Computed values

crystal	space group	method	Debye temperature derived from elastic moduli [K]
Ge3Si2C	I-4m2	PBEsol	480.3
Ba4ClF7	Pm	PBEsol	171.0
ScAl3AsS3	Immm	PET-OMAD-S (machine-learned potential)	312.8
Ti2NbBi	P4/mmm	HSE12s	348.1